NbW8 in I4/mmm, (100) surface, 4.8 Å film | DFT-PBEsol | density of states within about 0.2 eV of the Fermi energy: 1.607 states/eV per atom